DFT results

compound, symmetry, method, remark, result
RbBr(100)/AlP(100), -, r2SCAN+rVV10, -, separation work 0.451 J m⁻²; shortest film–substrate distance 2.42 Å; interface dipole potential -1.12 eV
Ba3MgNb2O9(11-20)/cubic ZrO2(110), -, r2SCAN+rVV10, -, separation work 1.65 J m⁻²; shortest film–substrate distance 2.01 Å; interface dipole potential 0.357 eV
FeHf on amorphous ZrO2, -, r2SCAN with HSE06 band edges, a learned potential made the glass; doubtful, hole barrier height 4.15 eV
InGaP2(001) covered by Pt2Si, -, r2SCAN meta-GGA, -, energy per unit interface area 0.541 J m⁻²
Pt(111) on BeAl2O4(100) (olivine structure), -, r2SCAN+rVV10, this method failed a lab check: a work of adhesion's change between two substrates, ideal work of separation (W_sep) 1.52 J m⁻²; work of adhesion Wad (at most 2γ_metal) 1.52 J m⁻²; angle of contact 106 °
AlAs(001) covered by YSi, -, r2SCAN meta-GGA, -, energy per unit interface area -0.464 J m⁻²
SnAlTi6, P21/m, r2SCAN meta-GGA, -, bulk modulus 108 GPa
"InGaP2(112) [zincblende (110)]/CuGaSe2(110), lattice match 2", -, r2SCAN+rVV10, -, separation work 1.47 J m⁻²; shortest film–substrate distance 2.21 Å; interface dipole potential -0.137 eV
film of Pt2Si3(0001) on Lu2O3(110), -, r2SCAN+rVV10 with HSE06 band edges, this method failed a lab check: a barrier's change between two metals on one substrate, electron barrier height 1.84 eV; hole barrier height 3.88 eV
film of ScS(100) on GaSb(110), -, r2SCAN+rVV10 with HSE06 band edges, this method failed a lab check: a barrier's change between two metals on one substrate, electron barrier height 0.821 eV; hole barrier height -0.207 eV
KNdTe2(10-14)/cubic GaN(110), -, r2SCAN+rVV10, -, separation work 1.17 J m⁻²; shortest film–substrate distance 2.58 Å; interface dipole potential -0.587 eV
film of Pd2Si(11-21) on Te2O5(001), -, r2SCAN+rVV10 with HSE06 band edges, this method failed a lab check: a barrier's change between two metals on one substrate, electron barrier height 0.549 eV; hole barrier height 2.79 eV